HfHgCl6 (space group R-3) was studied in r2SCAN+rVV10, where its ab-plane hole mass equals 2.4 m₀ and its hole effective mass along [001] equals 3.1 m₀.

Within r²SCAN, AsO2 (space group C2/c) is found to have an effective hole mass 22° away from the [10−1] direction of 1.4 m₀, an effective hole mass parallel to b of 2.4 m₀ and an effective hole mass 21° away from the [101] direction of 3.4 m₀.

Within r2SCAN+rVV10, BaCa2MnSe4 (space group Cmcm) is found to have a hole effective mass along [001] of 0.59 m₀, an effective mass of holes in the a direction of 3.5 m₀ and an effective hole mass parallel to b of 15 m₀.

Within r2SCAN+rVV10, ZnBa2Se3 (space group Pnma) is found to have a hole effective mass along [001] of 0.82 m₀, an effective mass of holes in the a direction of 0.98 m₀ and an effective hole mass parallel to b of 2.2 m₀.

Within r2SCAN+rVV10, TlRbI2 (space group R-3m) is found to have an ab-plane hole mass of 2.9 m₀ and a hole effective mass along [001] of 2.8 m₀.

Within r2SCAN+rVV10, PdFr2Se2 (space group Immm) is found to have an effective hole mass parallel to b of 0.70 m₀, an effective mass of holes in the a direction of 1.1 m₀ and a hole effective mass along [001] of 1.3 m₀.

Within r2SCAN+rVV10, C9H12N2O3S (space group P-1) is found to have an effective mass of holes at 2° to the b-axis of 4.3 m₀ and a hole effective mass m_h* at 2° from the (100) normal of 49 m₀.

KSb(NO3)F3 (space group Pbca) was studied in r²SCAN, where its hole effective mass along [001] equals 2.6 m₀ and its effective mass of holes in the a direction equals 2.8 m₀.

Within r2SCAN+rVV10, Zr3Ba2S8 (space group C2/m) is found to have an effective hole mass parallel to b of 1.2 m₀, a hole band mass in a direction inclined at 2° to [001] of 1.4 m₀ and a hole effective mass m_h* at 2° from the (100) normal of 11 m₀.

Within r²SCAN, AmFr2F8 (space group I4/mmm) is found to have an ab-plane hole mass of 16 m₀ and a hole effective mass along [001] of 12 m₀.

Within r²SCAN, KTlTeO3 (space group P-3) is found to have an ab-plane hole mass of 5.6 m₀ and a hole effective mass along [001] of 0.60 m₀.

Within r2SCAN+U, Ni4RaO8 (space group R-3m) is found to have an ab-plane hole mass of 3.0 m₀ and a hole effective mass along [001] of 26 m₀.

Within r2SCAN+rVV10, C12H12N2 (space group P-1) is found to have a hole band mass in a direction inclined at 7° to [001] of 4.4 m₀ and an effective hole mass 13° away from the [1−10] direction of 27 m₀.

In2LiAsO6 (space group R3) was studied in r²SCAN, where its ab-plane hole mass equals 3.9 m₀ and its hole effective mass along [001] equals 4.8 m₀.

C11H14N2O5 (space group P21) was studied in r2SCAN+rVV10, where its effective mass of holes in the a direction equals 32 m₀ and its effective hole mass parallel to b equals 48 m₀.

PuTl3S3 (space group P21/m) was studied in r2SCAN+rVV10, where its effective hole mass parallel to b equals 0.38 m₀ and its m_h* (2° from a) equals 14 m₀.